First-principles data

Compound, Symmetry, Case, experiment, Theory, Remark, Result
arsenic selenide (As₂Se₃), -, "neutral Se-on-As antisite defect in a sheet, 30-atom host supercell", -, HSE06@PBE, doubtful, calculated widest gap near the Fermi level 1.137 eV
monoclinic ordered In₀.₅Al₀.₅N, "Cm, #8", -, "In0.5Al0.5N (alloy, wurtzite, P63mc): optical gap 2.56 eV (film, sputtered on sapphire, degenerate n-type 10^20-10^21 cm-3, Burstein-Moss shifted)", HSE06@PBE, -, calculated band gap 2.17 eV
trigonal CdSiCTe, "P3m1, #156", "(112̄0)-oriented surface, 3.9 Å thin film", -, GGA-PBEsol, -, surface energy 0.39 J/m²
monoclinic Hf₅ZrAl₂N₂, "Cm, #8", "neutral Zr-on-Hf antisite defect (site 3 of 5), 30-atom host supercell", -, GGA-PBEsol, -, density of states within about 0.4 eV of the Fermi level 0.509 states/eV per atom
luzonite AlGa3As4, P-43m, -, "Ga0.75Al0.25As (alloy, F-43m): band gap 1.81 eV (film, 300 K, direct, reflectivity)", HSE06, -, calculated band gap 1.70 eV
HfZrCN, R3m, "(11-20) surface, 9.7 Å film", -, GGA-PBEsol, -, work function 3.25 eV
sphalerite (zinc sulphide), -, -, "band gap 3.54 eV (sphalerite, 298 K)", GGA-PBE, -, calculated band gap 2.24 eV
orthorhombic CoCuSi₂, "Pmn2₁, #31", "(010)-oriented surface, 15.5 Å thin film", -, GGA-PBEsol, -, work function 4.78 eV
R8 germanium, -, "neutral C interstitial, 32-site supercell, all Δμ = 0 relative to the elemental phases", -, r²SCAN, doubtful: it includes the strain energy of another functional's geometry, formation energy 2.83 eV
3C-gallium phosphide, -, "neutral vacant Ga site, 32-atom host supercell", -, GGA-PBE, -, mean outward shift of the defect site's first shell of neighbours -0.097 Å; largest shift of a host atom 0.097 Å
rocksalt zirconium nitride, -, "substitutional P on the N site, substituted fraction x = 1/16", -, GGA-PBEsol, -, lattice constant a 4.604 Å; mean distance from the doped site to its 6 nearest neighbours 2.433 Å; change in volume per atom 3.267 %
SnGe2Si9, Cm, -, -, GFN1-xTB (tight binding), -, volume 23.0 Å³ per atom
orthorhombic IrPtGe₂, "Pmn2₁, #31", "(100)-oriented surface, 7.3 Å thin film", -, MACE-MPA-0 (machine-learned potential), -, surface energy 1.28 J/m²
ScAlSe3, P3m1, -, -, r2SCAN+D3(BJ), -, lattice constant a 3.854 Å; lattice constant c 9.492 Å
HfSSe, P3m1, "Bi substituting for Hf (site 4 of 5), 1 in 15", -, PBE+D3(BJ), -, calculated widest gap near the Fermi level 0.288 eV; calculated gap between filled and empty levels 0.000 eV
orthorhombic thorium digermanide (ThGe₂), "Cmmm, #65", "(100)-oriented surface, 4.0 Å thin film", -, r2SCAN+D3(BJ)-ATM, -, density of states within about 0.2 eV of the Fermi level 0.947 states/eV per atom
orthorhombic Hf₂CSi, "Pmn2₁, #31", "(100)-oriented surface, 9.6 Å thin film", -, r²SCAN, doubtful: it includes the strain energy of another functional's geometry, surface energy 1.87 J/m²
tetragonal ordered Sn₀.₅Si₀.₅, "I4̄m2, #119", -, -, GGA-PBE, -, volume 21.9 Å³ per atom
Al13Os4, P-1, "neutral Al vacancy (site 2 of 7), 34-atom cell, Os-rich", -, AM05, doubtful: it includes the strain energy of another functional's geometry, formation energy 0.59 eV
Zr3Ge3N8, R-3m, -, -, PET-MAD-S 1.6 (machine-learned potential), -, formation energy -0.75 eV per atom
akimotoite (magnesium metasilicate), "R3̄, #148", "(0001)-oriented surface, 9.1 Å thin film", -, GGA-PBEsol, -, electron affinity 1.02 eV
monoclinic B₂NP, "Cm, #8", "substitutional O on the N site (site 1 of 3), substituted fraction x = 1/8", -, r²SCAN, doubtful: it includes the strain energy of another functional's geometry, substitution energy -1.00 eV
FePb2TaO6, Fm-3m, "Mg substituting for Fe, 1 in 4", -, GGA-PBEsol, "doubtful: the moment doesn't fit the electron count, so bands are partly filled on this k-mesh", net spin moment of the cell 7.353 μB; largest spin moment on one atom 2.123 μB
tetragonal TiAuAg₂, "P4/mmm, #123", "(110)-oriented surface, 7.1 Å thin film", -, GGA-PBEsol, -, density of states within about 0.2 eV of the Fermi level 0.852 states/eV per atom; spin polarisation near the Fermi level 43.87 %; largest spin moment on one atom 0.954 μB